Simulation summary

AgScBa2O4 (space group P4/mmm, No. 123)
functional: SevenNet-0 (machine-learned potential)
bulk modulus: 76 GPa

InAlWO6 (space group P-31c)
functional: PET-MAD-S 1.6 (machine-learned potential)
bulk modulus: 181 GPa

SnSc2YC (space group P4/mmm, No. 123)
functional: DFT-r2SCAN
bulk modulus: 99 GPa

ZnCaSr4 (space group P4/mmm, No. 123)
functional: DFT-r2SCAN
bulk modulus: 16 GPa